When InTa2Ti4 (C2/m) is calculated with r2SCAN+SOC, the orbital magnetic moment of tantalum with spins along the b axis is -0.032 μ_B, the orbital magnetic moment of indium with spins along the b axis is -0.005 μ_B, the orbital moment μ_L of Ta for spins parallel to [−0.04 0 1] is -0.042 μ_B and the orbital moment μ_L of In for spins parallel to [−0.04 0 1] is -0.005 μ_B.
When CCo2InMn (P4/mmm) is calculated with r2SCAN+SOC, the orbital moment μ_L of Mn for spins parallel to [1 1 0.85] is 0.013 μ_B, the orbital moment μ_L of Co for spins parallel to [1 1 0.85] is 0.059 μ_B and the Mn orbital moment for magnetization along [1 −1 0] is 0.014 μ_B.
We ran r2SCAN+SOC on Al2VS4 (C2/m) and found that its orbital moment μ_L of V for spins parallel to [−0.19 0.09 1] is -0.022 μ_B and its orbital moment μ_L of V for spins parallel to [0.66 −0.17 1] is -0.024 μ_B.
When AlMn2Pt (I-4m2) is calculated with r2SCAN+SOC, the orbital magnetic moment of aluminum with spins along the b axis is -0.002 μ_B and the orbital moment μ_L of Al for spins parallel to [1 0 0.29] is -0.002 μ_B.